First-principles data

TiO2:Sc (rutile, 2 Sc_Ti + 1 V_O in 16 f.u.), minimum-energy configuration among those tried, relaxed to σ = 0, SG P1, ideal rutile axes a ≤ b, one domain, 0 K, constant strain; DFT (LDA) (remark: the same calculation in r2SCAN+rVV10 missed its lab check; the rutile cell can't hold a distortion that may lower it; a very soft mode makes the permittivity uncertain along one axis; the cell is polar, so this may be a frozen ferroelectric's response; undoped rutile TiO2 comes out much too soft); avg. static dielectric constant κ 188; static relative permittivity along the a axis 70.1; b-axis static k value 70.6; c-axis static κ 423
monoclinic (P21/c) Hf0.5Zr0.5O2 with Cd on 3.12% of the cation sites and compensating vacancies on 1.56% of the O sites, stress-free, one quasi-random Zr16Hf15CdO63 cell; r2SCAN+rVV10; direction-averaged clamped-strain static permittivity 18.3; lowest principal static κ at fixed strain 15.2; intermediate principal low-frequency dielectric constant at constant strain, ionic plus electronic 19.3; largest principal static relative permittivity ε^S 20.5
anatase TiO2 with 3 Sn for Ti in 8 formula units, one quasi-random cell, stress-free, space group P2, the ideal anatase cell's axes a ≤ b, single domain at 0 K and fixed strain; DFT (LDA) (remark: the same calculation in r2SCAN+rVV10 missed its lab check); avg. static dielectric constant κ 29.6; static relative permittivity along the a axis 35.8; b-axis static k value 35.8; c-axis static κ 17.1
superlattice of alternating rutile TiO2 and SnO2 layers in the (001) orientation, repeated bilayer of 2 and 1 cation planes, free of stress, P21/c structure, ideal rutile basis ordered so that a ≤ b, constant-strain monodomain values at 0 K; DFT-PBEsol (remark: the same calculation in r2SCAN+rVV10 missed its lab check; the rutile cell can't hold a distortion that may lower it; undoped rutile TiO2 comes out much too soft); avg. static dielectric constant κ 52.3; out-of-plane static dielectric constant 47.4; static relative permittivity along the a axis 49.8; b-axis static k value 59.7; c-axis static κ 47.4
ZrO2, polar orthorhombic Pca21 structure, O sublattice 1.56% vacant with no charge compensation, (111) thin film biaxially strained by 0%, Zr32O63 simulation cell; DFT-r2SCAN (remark: not checked against measurements); direction-averaged clamped-strain static permittivity 25.8; out-of-plane static dielectric constant at fixed strain 25.9; mean electronic dielectric constant 5.25; static relative permittivity ε_r along the long axis a at constant strain 22.0; κ along b (static, fixed strain) 27.8; ε_33^S (static, polar axis c) 27.6
Al-W co-doped m-Hf0.5Zr0.5O2 (P21/c), 6.25 cat% Al and 3.12 cat% W, fully relaxed Zr15Hf14Al2WO64 supercell, one special quasi-random structure; DFT (LDA); direction-averaged clamped-strain static permittivity 18.9; lowest principal static κ at fixed strain 15.6; intermediate principal low-frequency dielectric constant at constant strain, ionic plus electronic 19.7; largest principal static relative permittivity ε^S 21.5
polar orthorhombic (Pca21) ZrO2 with Sc on 6.25% of the cation sites and compensating vacancies on 1.56% of the O sites, (111) film at +3% biaxial strain, one quasi-random Zr30Sc2O63 cell; r2SCAN+rVV10 (remark: not checked against measurements; the polar phase is strongly distorted); direction-averaged clamped-strain static permittivity 34.4; out-of-plane static dielectric constant at fixed strain 35.7; mean electronic dielectric constant 4.97; static relative permittivity ε_r along the long axis a at constant strain 22.0; κ along b (static, fixed strain) 34.5; ε_33^S (static, polar axis c) 46.8
perovskite-phase SrTiO3 with 1 titanium substituted for strontium and 1 strontium vacancy for every 4 formula units, lowest-energy configuration found, zero stress, space group P1, pseudocubic axes a ≤ b ≤ c, single-domain response at 0 K and constant strain; DFT-PBEsol (remark: the same calculation in r2SCAN+rVV10 missed its lab check; omits the quantum motion that keeps real SrTiO3 non-polar); avg. static dielectric constant κ 25.2; static relative permittivity along the a axis 27.0; b-axis static k value 32.2; c-axis static κ 16.4
t-phase HfO2 (P42/nmc) with 6.25% In (cation-site basis) and 1.56% compensating O vacancies (O-site basis), in-plane cell vectors of the polar phase's (001) plane scaled by 0% biaxial strain, own orientation of lowest energy, one special quasi-random Hf30In2O63 cell; DFT-PBEsol (remark: the same calculation in r2SCAN+rVV10 missed its lab check; the tetragonal cell is distorted, and is tetragonal only on average); direction-averaged clamped-strain static permittivity 30.6; ε_⊥ at constant strain (4-fold axis in-plane) 36.0; lowest principal static κ at fixed strain 19.9; intermediate principal low-frequency dielectric constant at constant strain, ionic plus electronic 35.5; largest principal static relative permittivity ε^S 36.5
vacancy-compensated Co-doped Pca2₁ ZrO2, Co on 6.25% of cation sites and vacancies on 3.12% of O sites, fully relaxed Zr30Co2O62 supercell, one special quasi-random structure; DFT-PBEsol; direction-averaged clamped-strain static permittivity 26.3; static relative permittivity ε_r along the long axis a at constant strain 22.3; κ along b (static, fixed strain) 27.7; ε_33^S (static, polar axis c) 28.8
vacancy-compensated Er-doped Pca2₁ HfO2, Er on 18.8% of cation sites and vacancies on 4.69% of O sites, fully relaxed Hf26Er6O61 supercell, one special quasi-random structure; r2SCAN+rVV10 (remark: the polar phase is strongly distorted; linear only in small fields); direction-averaged clamped-strain static permittivity 25.0; static relative permittivity ε_r along the long axis a at constant strain 20.6; κ along b (static, fixed strain) 23.5; ε_33^S (static, polar axis c) 30.9
a (100) superlattice of rutile TiO2 and GeO2, 5 and 1 cation planes in turn, stress-free, space group P2/m, the ideal rutile cell's axes, single domain at 0 K and fixed strain; r2SCAN+rVV10 with PBEsol's Born charges and ε∞ (remark: this method missed its lab check; undoped rutile TiO2 comes out much too soft); avg. static dielectric constant κ 136; out-of-plane static dielectric constant 68.7; static relative permittivity along the a axis 68.7; b-axis static k value 92.7; c-axis static κ 248